Crystal; Space group; System; experiment; Functional; Calculated E_gap [eV]
PdCoAs6; C2/m, #12; -; -; HSE06; 0.00
ZrScP2(11-20) slab; R-3m, #166; 7.4 Å thin film; -; PBEsol; 0.00
Sc4CSn2(001) slab; I4/mmm, #139; 7.4 Å thin film; -; HSE06; 0.55
RuTl2Cl2Br4(001) slab; C2/m, #12; 11.6 Å thin film; -; r2SCAN; 0.19
BiSc2O2(101) slab; I4/mmm, #139; 7.0 Å thin film; -; HSE12; 0.00
La5GaSe4; I4/m; (100) surface, 14.4 Å film; -; PBEsol; 0.00
Sb4As2Se2S; C2/m, #12; -; -; LDA; 0.00
In2ZnLa3(10-10) slab; P-3m1, #164; 14.1 Å thin film; -; PBEsol; 0.00
Sr2BaO3(100) slab; Immm, #71; 9.2 Å thin film; -; HSE06; 2.54
Sn2V(101) slab; I4/mcm, #140; 10.3 Å thin film; -; HSEsol; 0.00
InPt5(010) slab; C2/m, #12; 8.5 Å thin film; -; PBEsol; 0.00
BiCaO2I; I4mm, #107; -; -; HSE06; 2.79
PtSn2Se6; C2/m, #12; -; -; HISS+SOC; 1.22
VMoW2O8(010) slab; Cmm2, #35; 10.2 Å thin film; -; r2SCAN; 0.00
TmNaS2O8(010) slab; P2_1/m, #11; 6.9 Å thin film; -; HSE06; 4.72
Al4CuCo2Ru(100) slab; I4/mmm, #139; 3.9 Å thin film; -; PBEsol; 0.00
BiSO3F(110) slab; P2_1/m, #11; 7.6 Å thin film; -; HSE06; 4.61
TbHO2; P21/m; -; -; HSE06; 4.47
K2TaNbO6; Fm-3m; -; KTa0.5Nb0.5O3 (alloy): band gap = 3.6 eV; HSE06; 3.15
Tl2Pd3Se2; R-3m, #166; -; -; rMS-RPBEl; 0.00
Ag7Cu2; P-3m1; (10-11) surface, 9.7 Å film; -; HSE06; 0.00
CaAl4; Fmmm; -; -; MS-PBEl; 0.00
Sn3Pt2; R-3c, #167; -; -; r2SCAN; 0.00
Al2Si2SO5; Cm, #8; -; -; HSE06; 5.80
NiPd2; -; (001)-oriented slab, slab thickness ca. 12 Å, Miller indices {110} in the underlying cubic lattice, Cu substitution at the outermost Pd positions; -; HSE06; 0.00
MoRu2Si; P4/mmm; (110) surface, 6.0 Å film; -; PBEsol; 0.00
NiAgS2(11-20) slab; P6_3/mmc, #194; 8.3 Å thin film; -; HSE06; 0.00
IrZrAs(11-20) slab; P-6m2, #187; 6.5 Å thin film; -; PBEsol; 0.00
IrPt2Sn4; R-3m; (11-20) surface, 10.6 Å film; -; HSE06; 0.00
BiNiO4(110) slab; I4_1md, #109; 4.7 Å thin film; -; PBEsol; 0.20
Pt2YbB; P6_222, #180; -; -; HSE06; 0.00
VY2AsO8; I-4, #82; -; -; HSE06; 4.77